First-principles data

| Crystal | System | Theory | Remark | Energy change on ligand uptake [eV] |
|---|---|---|---|---|
| (100) HfF4 | reaction HfCl3* + F* + SiCl4(g) → HfCl4* + SiFCl3(g) at a top Hf atom (originally bonded to 6 F), 1.52 nm² cell | ωB97M-V//r²SCAN+rVV10 | not checked against measurements; a state may be metastable | 0.31 |
| fluorinated α-Al2O3(0001) with 15.3×10¹⁴ F/cm² | reaction AlBr2* + F* + HBr(g) → AlBr3* + HF(g) at a top Al atom (originally bonded to 3 O and 3 F), 1.37 nm² cell | r²SCAN+rVV10 | not checked against measurements; a state may be metastable | 1.27 |
| ZnF2(110) | reaction Zn* + CO(g) → Zn(CO)* at a top Zn atom (originally bonded to 5 F), 1.65 nm² cell | r²SCAN+rVV10 | not checked against measurements | -0.68 |
| glassy HfF4 | reaction Hf(acac)3* + F* + Hacac(g) → Hf(acac)4* + HF(g) at a top Hf atom (originally bonded to 6 F), 1.39 nm² cell | HSE06-D3(BJ)//r²SCAN+rVV10 | not checked against measurements; a state may be metastable; crowded by its periodic images; includes a rearrangement of the surface; one site of one small amorphous model | 0.66 |
| (10-14) MnCl2 | reaction Mn(CH3)* + Cl* + CH4(g) → Mn(CH3)2* + HCl(g) at a top Mn atom (originally bonded to 5 Cl), 1.58 nm² cell | HSE06-D3(BJ)//r²SCAN+rVV10 | not checked against measurements; a state may be metastable | 2.68 |
| MgO(100) at zero adsorbate coverage | reaction Mg(OCH3)* + CH3OH(g) → Mg(OCH3)2* + H* (on O) at a top Mg atom (originally bonded to 5 O), 1.41 nm² cell | rev-vdW-DF2//r²SCAN+rVV10 | not checked against measurements; a state may be metastable | -1.36 |
| chlorinated monoclinic HfO2(-111) surface at a Cl coverage of 9.2 nm⁻² | reaction Hf* + Cl* + HI(g) → HfI* + HCl(g) at a top Hf atom (originally bonded to 4 O and 3 Cl), 1.31 nm² cell | rev-vdW-DF2//r²SCAN+rVV10 | not checked against measurements; includes the strain of a crowded layer; may include a rearrangement of the surface | -0.22 |
| fluorinated bixbyite Y2O3(111) with 3.1 F/nm² | reaction YCl2* + F* + HCl(g) → YCl3* + HF(g) at a top Y atom (originally bonded to 3 O and 3 F), 1.94 nm² cell | ωB97M-V//r²SCAN+rVV10 | not checked against measurements; a state may be metastable | 0.09 |
| amorphous AlOF | reaction Al* + F* + C2H6(g) → Al(C2H5)* + HF(g) at a top Al atom (originally bonded to 4 F and 2 O), in a rebuilt form of the surface, 1.39 nm² cell | r²SCAN+rVV10 | not checked against measurements; one site of one small amorphous model | 2.21 |
| (10-14) MgCl2 | reaction Mg* + NMe3(g) → Mg(NMe3)* at a top Mg atom (originally bonded to 5 Cl), 1.56 nm² cell | ωB97M-V//r²SCAN+rVV10 | not checked against measurements | -1.21 |
| amorphous AlF3 | reaction Al* + F* + Ga(NMe2)3(g) → Al(NMe2)* + GaF(NMe2)2(g) at a top Al atom (originally bonded to 5 F), 1.39 nm² cell | ωB97M-V//r²SCAN+rVV10 | not checked against measurements; one site of one small amorphous model | 0.17 |
| fluorinated β-Ga2O3(010), with 11.6 F per nm² | reaction Ga(acac)* + F* + Hacac(g) → Ga(acac)2* + HF(g) at a top Ga atom (originally bonded to 3 F and 2 O), 1.37 nm² cell | RPBE//r²SCAN+rVV10 | not checked against measurements; a state may be metastable; the surface is metastable, as it has a lower form | 1.12 |
| fluorinated rutile SnO2(110), with 9.3 F per nm² | reaction Sn* + F* + SiH4(g) → SnH* + SiH3F(g) at a top Sn atom (originally bonded to 5 O and 1 F), 1.29 nm² cell | RPBE//r²SCAN+rVV10 | not checked against measurements; a state may be metastable; sensitive to the slab's thickness | -0.72 |
| fluorinated bixbyite In2O3(111) with 3.4 F/nm² | reaction In(CH3)2* + F* + CH4(g) → In(CH3)3* + HF(g) at a top In atom (originally bonded to 3 O and 3 F), 1.78 nm² cell | r²SCAN+rVV10 | not checked against measurements; a state may be metastable | 2.39 |
| (0001) LaF3 | reaction La(C2H5)* + F* + C2H6(g) → La(C2H5)2* + HF(g) at a top La atom (originally bonded to 9 F), 1.33 nm² cell | HSE06-D3(BJ)//r²SCAN+rVV10 | not checked against measurements; a state may be metastable | 2.95 |
| YF3(010) | reaction Y* + F* + SiI4(g) → YI* + SiFI3(g) at a top Y atom (originally bonded to 8 F), 1.66 nm² cell | RPBE//r²SCAN+rVV10 | not checked against measurements | 0.00 |
| fluorinated m-HfO2(-111) with 18.3 F/nm² | reaction Hf(py)* + pyridine(g) → Hf(py)2* (py = pyridine) at a top Hf atom (originally bonded to already come out onto the surface, 6.3 Å from its site, and has 6 F), in a rebuilt form of the surface, 1.31 nm² cell | ωB97M-V//r²SCAN+rVV10 | not checked against measurements; crowded by its periodic images; the surface has many rebuilt forms, and lower ones may exist; the surface is metastable, as it has a lower form | -1.81 |
| fivefold-coordinated site on GaF3(01-12) | reaction Ga(hfac)2* + F* + Hhfac(g) → Ga(hfac)3* + HF(g) at a top Ga atom (originally bonded to 5 F), 2.01 nm² cell | r²SCAN+rVV10 | not checked against measurements; a state may be metastable; crowded by its periodic images | 0.67 |
| (100) surface of β-ZrF4 with one ZrF4 unit added | reaction Zr* + F* + SiCl4(g) → ZrCl* + SiFCl3(g) at the added Zr atom (originally bonded to 6 F), 1.54 nm² cell | ωB97M-V//r²SCAN+rVV10 | not checked against measurements | -0.24 |
| NiCl2 (10-14) with one NiCl2 unit added | reaction Ni(py)* + pyridine(g) → Ni(py)2* (py = pyridine) at the added Ni atom (originally bonded to 4 Cl), 1.44 nm² cell | r²SCAN+rVV10 | not checked against measurements | -1.12 |
| (10-10) LaCl3 | reaction La(PMe3)* + PMe3(g) → La(PMe3)2* at a top La atom (originally bonded to 8 Cl), 1.96 nm² cell | HSE06-D3(BJ)//r²SCAN+rVV10 | not checked against measurements; a state may be metastable | -0.02 |
| anatase TiO2(101) after fluorination to 10.3 F nm⁻² | reaction Ti* + F* + SiCl4(g) → TiCl* + SiFCl3(g) at a top Ti atom (originally bonded to 4 O and 2 F), 1.16 nm² cell | RPBE//r²SCAN+rVV10 | not checked against measurements | -0.15 |
| fluorinated wurtzite ZnO(10-10), with 11.9 F per nm² | reaction Zn* + F* + H2(g) → ZnH* + HF(g) at a top Zn atom (originally bonded to 4 F and 1 O), 1.34 nm² cell | r²SCAN+rVV10 | not checked against measurements; a state may be metastable; the surface is metastable, as it has a lower form | 1.10 |
| Ir(111) with an adatom | reaction Ir(HCOO)2* + HCOOH(g) → Ir(HCOO)3* + 0.5 H2(g) at the added Ir atom (originally bonded to 3 Ir), 1.59 nm² cell | rev-vdW-DF2//r²SCAN+rVV10 | not checked against measurements; a state may be metastable | -0.69 |
| (001) SnF4 | reaction Sn* + F* + HCl(g) → SnCl* + HF(g) at a top Sn atom (originally bonded to 6 F), 1.65 nm² cell | HSE06-D3(BJ)//r²SCAN+rVV10 | not checked against measurements | -0.43 |
| (111) CaF2 | reaction Ca* + F* + Sn(acac)2(g) → Ca(acac)* + SnF(acac)(g) at a top Ca atom (originally bonded to 7 F), 1.52 nm² cell | rev-vdW-DF2//r²SCAN+rVV10 | not checked against measurements | 0.31 |
| (110) MgF2 | reaction Mg(NMe2)* + F* + Ga(NMe2)3(g) → Mg(NMe2)2* + GaF(NMe2)2(g) at a top Mg atom (originally bonded to 5 F), 1.58 nm² cell | r²SCAN+rVV10 | not checked against measurements; a state may be metastable | 2.11 |
| fivefold-coordinated site on ScF3(100) | reaction Sc* + F* + HBr(g) → ScBr* + HF(g) at a top Sc atom (originally bonded to 5 F), 1.62 nm² cell | ωB97M-V//r²SCAN+rVV10 | not checked against measurements | -0.09 |